First-principles data

Calculations on a single O₂ molecule in an interstitial position in low-density (5.24 g/cm³) amorphous InGaZnO₄ (electron chemical potential at the CBM, O₂ gas reservoir) with HSE06 (relaxed in HSE06) (remark: a learned potential made the glass; not checked against measurements, and a related check on crystals missed; without dispersion) yield a site-to-site standard deviation of the formation energy E_f in the 0 charge state (sites beside voids) of 0.12 eV and a site-to-site standard deviation of the formation energy E_f in the -2 charge state (sites beside voids) of 0.39 eV.
Calculations on an interstitial H2O (molecular or as 2 OH) in a-In-Ga-Zn-O with In:Ga:Zn = 5:1:6 (Fermi level at the conduction band minimum, against water vapour) with HISS (remark: a learned potential made the glass; not checked against measurements, and a related check on crystals missed; without dispersion) yield a standard deviation over sites beside voids of the formation energy (charge 0, as two hydroxyls) of 0.42 eV and a standard deviation over sites beside voids of the formation energy (charge 0, as a whole molecule) of 0.34 eV.
With HSE06 (relaxed in HSE06), we obtain for the molecular H₂ interstitial defect in amorphous InZnO (In/Zn = 1/5) (electron chemical potential at the CBM, H₂ gas reservoir) (remark: a learned potential made the glass; not checked against measurements) a standard deviation of the formation energy of intact H₂ over void-adjacent sites in charge state 0 of 0.05 eV.
With HISS, we obtain for an interstitial N2 molecule in amorphous Ga-Zn oxide (Ga:Zn = 1:5) (Fermi level at the conduction band minimum, against N2 gas) (remark: a learned potential made the glass; not checked against measurements; without dispersion) a site-to-site standard deviation of the formation energy E_f in the 0 charge state (sites beside voids) of 0.42 eV.
With HSE06, we obtain for the molecular H₂ interstitial defect in amorphous GaZnO (Ga/Zn = 1/1) (electron chemical potential at the CBM, H₂ gas reservoir) (remark: a learned potential made the glass; not checked against measurements) a standard deviation of the formation energy of intact H₂ over void-adjacent sites in charge state 0 of 0.11 eV.
With HSE06, we obtain for one added water molecule (whole or as two hydroxyls) in amorphous In-Ga oxide (In:Ga = 1:2) (Fermi level at the conduction band minimum, against water vapour) (remark: a learned potential made the glass; not checked against measurements, and a related check on crystals missed; without dispersion) a standard deviation over sites beside voids of the formation energy (charge 0, as two hydroxyls) of 0.49 eV and a standard deviation over sites beside voids of the formation energy (charge 0, as a whole molecule) of 0.33 eV.
Calculations on an interstitial O2 molecule in amorphous In-Zn oxide (In:Zn = 5:1) (Fermi level at the conduction band minimum, against O2 gas) with HSE06 (relaxed in HSE06) (remark: a learned potential made the glass; not checked against measurements, and a related check on crystals missed; without dispersion) yield a site-to-site standard deviation of the formation energy E_f in the 0 charge state (sites beside voids) of 0.27 eV, a site-to-site standard deviation of the formation energy E_f in the -1 charge state (sites beside voids) of 0.38 eV and a site-to-site standard deviation of the formation energy E_f in the -2 charge state (sites beside voids) of 0.40 eV.
With HISS, we obtain for an intact O₂ molecule in the interstitial space of amorphous In–Ga–Zn oxide (In/Ga/Zn = 2/1/3) (electron chemical potential at the CBM, O₂ gas reservoir) (remark: a learned potential made the glass; not checked against measurements, and a related check on crystals missed; without dispersion) a site-to-site standard deviation of the formation energy E_f in the 0 charge state (sites beside voids) of 0.57 eV, a site-to-site standard deviation of the formation energy E_f in the -1 charge state (sites beside voids) of 0.40 eV and a site-to-site standard deviation of the formation energy E_f in the -2 charge state (sites beside voids) of 0.37 eV.
With HSE06 (relaxed in HSE06), we obtain for an intact H₂ molecule in the interstitial space of amorphous In–Ga–Zn oxide (In/Ga/Zn = 2/2/1) (electron chemical potential at the CBM, H₂ gas reservoir) (remark: a learned potential made the glass; not checked against measurements) a standard deviation of the formation energy of intact H₂ over void-adjacent sites in charge state 0 of 0.13 eV.
With r²SCAN, we obtain for one added water molecule (whole or as two hydroxyls) in amorphous In-Ga-Zn oxide (In:Ga:Zn = 1:3:6) (Fermi level at the conduction band minimum, against water vapour) (remark: a learned potential made the glass; not checked against measurements, and a related check on crystals missed; without dispersion) a standard deviation over sites beside voids of the formation energy (charge 0, as two hydroxyls) of 0.43 eV and a standard deviation over sites beside voids of the formation energy (charge 0, as a whole molecule) of 0.20 eV.
With r²SCAN, we obtain for an intact N₂ molecule in the interstitial space of amorphous In–Ga–Zn oxide (In/Ga/Zn = 10/1/1) (electron chemical potential at the CBM, N₂ gas reservoir) (remark: a learned potential made the glass; not checked against measurements; without dispersion) a site-to-site standard deviation of the formation energy E_f in the 0 charge state (sites beside voids) of 0.44 eV.
Calculations on interstitial O₂ in a-Ga₂O₃ (electron chemical potential at the CBM, O₂ gas reservoir) with r²SCAN (remark: a learned potential made the glass; not checked against measurements, and a related check on crystals missed; without dispersion) yield a site-to-site standard deviation of the formation energy E_f in the 0 charge state (sites beside voids) of 0.46 eV, a site-to-site standard deviation of the formation energy E_f in the -1 charge state (sites beside voids) of 0.53 eV and a site-to-site standard deviation of the formation energy E_f in the -2 charge state (sites beside voids) of 0.36 eV.